Simulation summary

Q: What does r2SCAN-D4//ωB97X-D3(BJ) give for the reaction ZnCl<sub>2</sub>(NH<sub>3</sub>)(g) → ZnCl<sub>2</sub>(g) + NH<sub>3</sub>(g) (remark: not checked against measurements)?
A: The bond cleavage energy at 0 K is 0.89 eV.

Q: What does PBE0-D3(BJ)//ωB97X-D3(BJ) give for the gas-phase dissociation GeH3(CF3) → GeH3 + CF3 (remark: not checked against measurements)?
A: The bond cleavage energy at 0 K is 3.11 eV.

Task: estimate the PBE0-D3(BJ)//ωB97X-D3(BJ) result for the gas-phase dissociation Ga(acac)2 → Ga(acac) + acac (acac: acetylacetonato) (remark: not checked against measurements).
Answer: bond cleavage energy at 0 K 1.99 eV

Q: What does ωB97M-V//ωB97X-D3(BJ) give for the gas-phase dissociation Ga(allyl)Me2 → Ga(allyl)Me + CH3 (remark: not checked against measurements)?
A: The bond cleavage energy at 0 K is 3.19 eV.